DFT results

Within PET-OMat-S (machine-learned potential), Mg4Ru2AlIn (space group C2/m) is found to have an energy of formation of -0.12 eV/atom.